First-principles data

MnPd3Au (space group C2/c)
functional: DFT (r2SCAN)
modulus of rigidity (G): 51.6 GPa
elastic modulus: 140 GPa
lateral contraction ratio ν: 0.35
crystallographic density D_x: 12.3 g/cc
bulk modulus under hydrostatic loading: 160 GPa
A^U: 1.1